DFT results

TaNbC2 (R-3m), neutral Ta-on-Nb antisite, 28-atom cell
functional: DFT-PBEsol
D(E) averaged from about 0.4 eV below to about 0.4 eV above E_F: 0.329 states/eV per atom

Al6MoTi (No. 12), vanadium on the Mo site, substituted fraction x = 1/6
functional: DFT-r2SCAN
D(E) averaged from about 0.4 eV below to about 0.4 eV above E_F: 0.254 states/eV per atom

Pt2SSe2Te (No. 8)
functional: DFT-PBEsol
D(E) averaged from about 0.4 eV below to about 0.4 eV above E_F: 0.280 states/eV per atom

N3TaW2 (No. 6)
functional: rev-vdW-DF2
D(E) averaged from about 0.4 eV below to about 0.4 eV above E_F: 0.464 states/eV per atom

CGaMo2 MAX phase (No. 194)
functional: DFT-r2SCAN
D(E) averaged from about 0.4 eV below to about 0.4 eV above E_F: 0.554 states/eV per atom

Li3Zn (No. 225), As_Zn defect, substituted fraction x = 1/8
functional: PBE+D3(BJ)
D(E) averaged from about 0.4 eV below to about 0.4 eV above E_F: 0.380 states/eV per atom

LuSiTi (No. 129), neutral V_Ti defect, 24-atom host supercell
functional: DFT-r2SCAN
D(E) averaged from about 0.4 eV below to about 0.4 eV above E_F: 0.932 states/eV per atom

Ti4V3MoN4 (Pmm2), S substituting for N (site 2 of 4), 25% S
functional: LDA (VWN)
D(E) averaged from about 0.4 eV below to about 0.4 eV above E_F: 0.813 states/eV per atom

CNTi2 (No. 123), neutral V_Ti defect (next to 4 C and 2 N), biaxial ε_∥ = +1% on (001), 32 atoms/cell
functional: DFT (LDA)
D(E) averaged from about 0.4 eV below to about 0.4 eV above E_F: 0.283 states/eV per atom

CHf2N3Zr2 (No. 187), neutral N_C defect, 32-atom host supercell
functional: DFT-PBE
D(E) averaged from about 0.4 eV below to about 0.4 eV above E_F: 0.268 states/eV per atom

CGeSi2 (No. 156), P_Ge defect, substituted fraction x = 1/9
functional: DFT-PBEsol
D(E) averaged from about 0.4 eV below to about 0.4 eV above E_F: 0.240 states/eV per atom

L12 Ni3Pt, Co_Pt defect, substituted fraction x = 1/8
functional: DFT-PBE
D(E) averaged from about 0.4 eV below to about 0.4 eV above E_F: 1.520 states/eV per atom
spin polarisation of the electronic states near the Fermi level: -55.14 %
net spin magnetic moment per cell: 19.78 μ_B
largest local magnetic moment (spin contribution): 1.885 μ_B

FeI2 (P-3m1), neutral H interstitial, 24-atom cell
functional: rev-vdW-DF2
D(E) averaged from about 0.4 eV below to about 0.4 eV above E_F: 0.690 states/eV per atom
spin polarisation of the electronic states near the Fermi level: -19.21 %
net spin magnetic moment per cell: 0.403 μ_B
largest local magnetic moment (spin contribution): 3.343 μ_B

HfSiTa (No. 69), Nb_Ta defect, 25% Nb substitution
functional: vdW-DF-C09
D(E) averaged from about 0.4 eV below to about 0.4 eV above E_F: 0.537 states/eV per atom

AlIn3 (No. 221)
functional: TPSS
D(E) averaged from about 0.4 eV below to about 0.4 eV above E_F: 0.471 states/eV per atom

TaMo (Cmmm), Nb substituting for Mo, 6.25% Nb
functional: DFT-PBEsol
D(E) averaged from about 0.4 eV below to about 0.4 eV above E_F: 0.735 states/eV per atom

Br3Cl3Ru2 (No. 38), neutral Br_Cl defect (site 1 of 2), 32-atom host supercell
functional: DFT-r2SCAN
remark: doubtful
D(E) averaged from about 0.4 eV below to about 0.4 eV above E_F: 0.571 states/eV per atom

B6Y (No. 221)
functional: DFT (LDA)
D(E) averaged from about 0.4 eV below to about 0.4 eV above E_F: 0.120 states/eV per atom

ZrSi2 (Cmcm)
functional: rSCAN
D(E) averaged from about 0.4 eV below to about 0.4 eV above E_F: 0.229 states/eV per atom

C4GeSi5 (No. 119), P_C defect (site 1 of 2), 25% P substitution
functional: DFT-r2SCAN
D(E) averaged from about 0.4 eV below to about 0.4 eV above E_F: 0.098 states/eV per atom

Ca2CdGe (Fmmm)
functional: DFT-PBEsol
D(E) averaged from about 0.4 eV below to about 0.4 eV above E_F: 0.403 states/eV per atom

MgTiCo6C2 (P4/mmm), neutral C vacancy, 40-atom cell
functional: DFT-r2SCAN
D(E) averaged from about 0.4 eV below to about 0.4 eV above E_F: 0.546 states/eV per atom
spin polarisation of the electronic states near the Fermi level: -1.63 %
net spin magnetic moment per cell: 15.45 μ_B
largest local magnetic moment (spin contribution): 1.336 μ_B

Au5CuSn6 (No. 12)
functional: DFT-PBEsol
D(E) averaged from about 0.4 eV below to about 0.4 eV above E_F: 0.401 states/eV per atom

N6Nb3Ta2Ti (No. 156), Cl_N defect (site 5 of 6), 4.17% Cl substitution
functional: DFT-PBEsol
D(E) averaged from about 0.4 eV below to about 0.4 eV above E_F: 0.236 states/eV per atom

Al3LaMg2 (No. 191)
functional: DFT-PBEsol
D(E) averaged from about 0.4 eV below to about 0.4 eV above E_F: 0.483 states/eV per atom

GaIn3Pt2 (No. 115)
functional: DFT-PBE
D(E) averaged from about 0.4 eV below to about 0.4 eV above E_F: 0.407 states/eV per atom

Co3GePt5Si7 (No. 6), Al_Si defect (site 5 of 7), 14.3% Al substitution
functional: DFT (LDA)
D(E) averaged from about 0.4 eV below to about 0.4 eV above E_F: 0.262 states/eV per atom

C3Ge2Pb (No. 156), neutral O_i defect, 24-atom host supercell
functional: TPSS
D(E) averaged from about 0.4 eV below to about 0.4 eV above E_F: 0.114 states/eV per atom

C49 HfSi2
functional: DFT-PBEsol
D(E) averaged from about 0.4 eV below to about 0.4 eV above E_F: 0.249 states/eV per atom

C2TiZr (No. 123), neutral V_C defect (next to 2 Ti and 4 Zr), 32-atom host supercell
functional: DFT (LDA)
D(E) averaged from about 0.4 eV below to about 0.4 eV above E_F: 0.231 states/eV per atom

HfN4Ti2Zr (No. 12)
functional: DFT-PBE
D(E) averaged from about 0.4 eV below to about 0.4 eV above E_F: 0.393 states/eV per atom
alloy formation enthalpy from the C2/m parent compounds ZrTi3N4 and ZrHf3N4: 1.364 meV/atom

MoN4Ta2W (No. 187), neutral V_Mo defect, 32-atom host supercell
functional: DFT (LDA)
D(E) averaged from about 0.4 eV below to about 0.4 eV above E_F: 0.368 states/eV per atom